Relaxed structures from a DFT study of the step MoF6 → MoF5* + F* on bare Rh(111)

They can include metastable forms, forms that only their symmetry keeps from distorting, and reference structures, such as a clean host or a free molecule. Many lattices were held, and may come from another functional. Learned potentials proposed many of the starting structures, and made any amorphous part.

A slab (6 F, 1 Mo and 64 Rh atoms), relaxed in r2SCAN+rVV10 with the first 32 atoms held:
71
Lattice="10.7142 0 0 -5.3571 9.2788 0 0 0 20" pbc="T T F"
Rh 0 1.546 4.75
Rh 2.679 1.546 4.75
Rh 5.357 1.546 4.75
Rh 8.036 1.546 4.75
Rh -1.339 3.866 4.75
Rh 1.339 3.866 4.75
Rh 4.018 3.866 4.75
Rh 6.696 3.866 4.75
Rh -2.679 6.186 4.75
Rh 0 6.186 4.75
Rh 2.679 6.186 4.75
Rh 5.357 6.186 4.75
Rh -4.018 8.506 4.75
Rh -1.339 8.506 4.75
Rh 1.339 8.506 4.75
Rh 4.018 8.506 4.75
Rh 1.339 0.773 6.937
Rh 4.018 0.773 6.937
Rh 6.696 0.773 6.937
Rh 9.375 0.773 6.937
Rh 0 3.093 6.937
Rh 2.679 3.093 6.937
Rh 5.357 3.093 6.937
Rh 8.036 3.093 6.937
Rh -1.339 5.413 6.937
Rh 1.339 5.413 6.937
Rh 4.018 5.413 6.937
Rh 6.696 5.413 6.937
Rh -2.679 7.732 6.937
Rh 0 7.732 6.937
Rh 2.679 7.732 6.937
Rh 5.357 7.732 6.937
Rh 5.35 0.004 9.092
Rh 10.704 0.007 9.082
Rh 1.329 2.326 9.074
Rh 4.024 2.316 9.096
Rh 9.347 2.313 9.124
Rh 2.667 4.645 9.082
Rh 5.356 4.637 9.08
Rh 8.03 4.642 9.078
Rh -0.008 4.667 9.124
Rh 4.037 6.948 9.123
Rh -4.017 6.961 9.08
Rh 1.337 6.974 9.082
Rh -2.673 9.275 9.096
Rh 2.665 9.274 9.082
Rh 6.692 2.338 9.16
Rh -1.358 6.954 9.16
Rh -0.002 1.554 11.244
Rh 2.638 1.57 11.234
Rh -1.319 3.855 11.246
Rh 1.332 3.864 11.244
Rh 3.976 3.867 11.237
Rh 2.689 6.17 11.242
Rh -4.04 8.542 11.237
Rh 4.037 8.505 11.242
Rh 8.055 1.528 11.319
Rh 5.304 1.605 11.282
Rh 6.694 3.86 11.264
Rh -2.674 6.191 11.264
Rh 0.026 6.179 11.319
Rh 5.319 6.208 11.264
Rh -1.417 8.522 11.283
Rh 1.373 8.486 11.309
F 6.697 5.414 12.831
F 7.703 0.837 13.406
F 0.451 6.828 13.408
F 5.371 1.358 13.527
F -1.169 8.585 13.529
Mo 0.756 8.842 13.464
F 1.794 8.245 14.858

A slab (6 F, 1 Mo and 64 Rh atoms), relaxed in rev-vdW-DF2 with the first 32 atoms held:
71
Lattice="10.7142 0 0 -5.3571 9.2788 0 0 0 20" pbc="T T F"
Rh 0 1.546 4.75
Rh 2.679 1.546 4.75
Rh 5.357 1.546 4.75
Rh 8.036 1.546 4.75
Rh -1.339 3.866 4.75
Rh 1.339 3.866 4.75
Rh 4.018 3.866 4.75
Rh 6.696 3.866 4.75
Rh -2.679 6.186 4.75
Rh 0 6.186 4.75
Rh 2.679 6.186 4.75
Rh 5.357 6.186 4.75
Rh -4.018 8.506 4.75
Rh -1.339 8.506 4.75
Rh 1.339 8.506 4.75
Rh 4.018 8.506 4.75
Rh 1.339 0.773 6.937
Rh 4.018 0.773 6.937
Rh 6.696 0.773 6.937
Rh 9.375 0.773 6.937
Rh 0 3.093 6.937
Rh 2.679 3.093 6.937
Rh 5.357 3.093 6.937
Rh 8.036 3.093 6.937
Rh -1.339 5.413 6.937
Rh 1.339 5.413 6.937
Rh 4.018 5.413 6.937
Rh 6.696 5.413 6.937
Rh -2.679 7.732 6.937
Rh 0 7.732 6.937
Rh 2.679 7.732 6.937
Rh 5.357 7.732 6.937
Rh 2.678 0.003 9.102
Rh 5.343 0.008 9.106
Rh 8.024 0 9.089
Rh 10.705 0.007 9.096
Rh 1.326 2.327 9.09
Rh 4.015 2.319 9.101
Rh 9.346 2.313 9.137
Rh 2.667 4.644 9.096
Rh 5.353 4.638 9.094
Rh 8.029 4.643 9.094
Rh -0.009 4.668 9.137
Rh -4.019 6.962 9.094
Rh 1.333 6.969 9.089
Rh 4.032 6.951 9.126
Rh 6.685 2.334 9.165
Rh -1.358 6.961 9.165
Rh 8.049 1.528 11.333
Rh -0.002 1.552 11.265
Rh 2.64 1.569 11.252
Rh 5.317 1.586 11.329
Rh -1.324 3.857 11.263
Rh 1.334 3.864 11.265
Rh 3.983 3.866 11.255
Rh 6.69 3.861 11.279
Rh -2.677 6.194 11.279
Rh 0.023 6.184 11.333
Rh 2.683 6.179 11.258
Rh 5.32 6.207 11.278
Rh -4.036 8.536 11.256
Rh -1.394 8.52 11.329
Rh 1.375 8.485 11.284
Rh 4.026 8.504 11.258
F 6.697 5.412 12.875
F 7.564 0.886 13.395
F 0.337 6.926 13.395
Mo 0.532 8.972 13.438
F 5.201 1.501 13.631
F -1.378 8.663 13.63
F 1.416 8.462 14.987

A slab (6 F, 1 Mo and 64 Rh atoms), relaxed in PBEsol with the first 32 atoms held:
71
Lattice="10.7142 0 0 -5.3571 9.2788 0 0 0 20" pbc="T T F"
Rh 0 1.546 4.75
Rh 2.679 1.546 4.75
Rh 5.357 1.546 4.75
Rh 8.036 1.546 4.75
Rh -1.339 3.866 4.75
Rh 1.339 3.866 4.75
Rh 4.018 3.866 4.75
Rh 6.696 3.866 4.75
Rh -2.679 6.186 4.75
Rh 0 6.186 4.75
Rh 2.679 6.186 4.75
Rh 5.357 6.186 4.75
Rh -4.018 8.506 4.75
Rh -1.339 8.506 4.75
Rh 1.339 8.506 4.75
Rh 4.018 8.506 4.75
Rh 1.339 0.773 6.937
Rh 4.018 0.773 6.937
Rh 6.696 0.773 6.937
Rh 9.375 0.773 6.937
Rh 0 3.093 6.937
Rh 2.679 3.093 6.937
Rh 5.357 3.093 6.937
Rh 8.036 3.093 6.937
Rh -1.339 5.413 6.937
Rh 1.339 5.413 6.937
Rh 4.018 5.413 6.937
Rh 6.696 5.413 6.937
Rh -2.679 7.732 6.937
Rh 0 7.732 6.937
Rh 2.679 7.732 6.937
Rh 5.357 7.732 6.937
Rh 2.679 0.004 9.072
Rh 5.342 0.009 9.076
Rh 8.025 0.003 9.056
Rh 10.705 0.009 9.067
Rh 1.324 2.328 9.059
Rh 4.015 2.318 9.072
Rh 6.682 2.336 9.136
Rh 9.341 2.312 9.108
Rh 2.666 4.643 9.067
Rh 5.353 4.638 9.065
Rh 8.029 4.643 9.066
Rh -0.01 4.673 9.108
Rh -4.019 6.963 9.065
Rh -1.361 6.964 9.136
Rh 1.331 6.966 9.056
Rh 4.033 6.951 9.093
Rh 0 1.553 11.206
Rh 2.635 1.572 11.191
Rh -1.32 3.855 11.205
Rh 1.334 3.863 11.206
Rh 3.98 3.865 11.195
Rh 6.691 3.865 11.221
Rh -2.68 6.191 11.221
Rh 2.687 6.178 11.198
Rh 5.321 6.207 11.216
Rh -4.036 8.539 11.195
Rh 1.386 8.479 11.209
Rh 4.029 8.502 11.198
Rh 8.051 1.525 11.277
Rh 5.318 1.589 11.278
Rh 0.026 6.183 11.277
Rh -1.396 8.518 11.277
F 6.713 5.403 12.787
F 7.52 0.885 13.308
F 0.315 6.963 13.308
Mo 0.493 8.994 13.324
F 5.17 1.518 13.522
F -1.408 8.682 13.522
F 1.309 8.523 14.91
